Computed values

crystal	space group	theory	result
Cr$_{3}$AsN	I4/mcm	r²SCAN	interband ε2 (3 eV) 15; interband ε2 (5 eV) 9.5
Rb4Cd3Cl10	I4/mmm	r2SCAN+SOC	valence spin splitting 0.00 meV; valence spin splitting coefficient α 0.00 eV Å; conduction spin splitting 0.00 meV; conduction spin splitting coefficient α 0.00 eV Å
CaLa3Cu4	P4/mmm	r²SCAN	unscreened plasma energy of free electrons 4.05 eV; least unscreened plasma energy over polarisations 3.97 eV; lowest plasmon 11.32 eV; plasmonic quality −ε1/ε2 at 633 nm 0.06; sunlight absorbed by an opaque piece 40 %; daylight through a 10 nm film 31 %
CrMn$_{2}$Ge	Fm$\bar{3}$m	r²SCAN	nearest neighbours (Mn–Cr) 2.67 Å; nearest neighbours (Mn–Ge) 2.67 Å
ilmenite-type MnCoO$_{3}$	-	r2SCAN+U	electron density of states mass 6.2 m_e; effective density of conduction states at 300 K 3.9e+20 per cm³; distance to the next conduction band of its spin 0.17 eV; distance to the conduction bottom of the other spin 0.89 eV; hole mass 3.1 m_e; hole density of states mass 6.6 m_e
Al$_{4}$Pd$_{2}$ScSr	Amm2	r²SCAN	quadrupole coupling size (Sc) 19.4 MHz; highest NQR line (Sc) 3.82 MHz
BaPd5Ga2	Immm	r²SCAN	interband ε2 (3 eV) 12; interband ε2 (5 eV) 4.0
YPoBr	Pmmn	HSE	theoretical least direct gap 1.72 eV; theoretical band gap with spin-orbit coupling 0.99 eV; theoretical least direct gap with spin-orbit coupling 1.24 eV
C$_{13}$H$_{8}$BrNO$_{3}$S	P$\bar{1}$	r2SCAN+rVV10	mean Bader basin volume (C) 10.1 Å³; mean Bader basin volume (H) 5.8 Å³; mean Bader basin volume (O) 16.9 Å³; mean Bader basin volume (N) 7.3 Å³; mean Bader basin volume (S) 25.7 Å³; mean Bader basin volume (Br) 36.0 Å³
Ga$_{8}$Zn$_{2}$Cu	C2/m	r²SCAN	plasma frequency 6.18 eV; rms Fermi velocity 9.93 ×10⁵ m/s; resistivity times mean free path 13.7 ×10⁻¹⁶ Ω m²; lowest plasma frequency 4.94 eV; highest plasma frequency 7.42 eV; resistivity times mean free path along best axis 9.73 ×10⁻¹⁶ Ω m²
Ag$_{3}$Pd$_{2}$Ca$_{2}$	C2/m	r²SCAN	electrons per atom (filled shells, Pd 4d) 9.6; band centre from the Fermi level (filled shells, Pd 4d) -2.68 eV; electrons per atom (filled shells, Ag 4d) 9.9; band centre from the Fermi level (filled shells, Ag 4d) -4.81 eV
HgMn(SeO4)2	C2/m	r2SCAN+U	electron mass (at 12° from the normal to the bc plane) 0.43 m_e; electron mass (along b) 0.45 m_e; electron mass (at 12° from c) 0.57 m_e
GaZnAgMg$_{2}$	P2$_{1}$/m	r²SCAN	mean Bader basin volume (Mg) 7.0 Å³; mean Bader basin volume (Ag) 31.2 Å³; mean Bader basin volume (Zn) 23.0 Å³; mean Bader basin volume (Ga) 22.2 Å³
Al$_{2}$TlCsCl$_{8}$	R$\bar{3}$	r2SCAN+rVV10	formation energy -1.9 eV/atom
Al$_{3}$RhHf$_{2}$	R$\bar{3}$m	r²SCAN	absorption of a small sphere in water (400 to 700 nm) 19 μm²/μm³; absorption of a small sphere in water (700 to 1350 nm) 5.0 μm²/μm³
RhGeF$_{6}$	P$\bar{1}$	HSE	sizes of the largest moments within atomic spheres (Rh) 0.72 μB